* monoclinic Co3 O7 Pr1 Sr1 (P2₁): PBE+U enthalpy of formation -2.1 eV atom⁻¹